DFT results

r²SCAN run on B11 AuTi, Bi-for-Au substitution, 1 in 16 finished: lattice parameter a = 3.348 angstrom, lattice constant c = 6.109 angstrom, average of the 14 shortest interatomic distances from the doping site = 3.071 angstrom, relative variation of the volume per atom = 1.713 %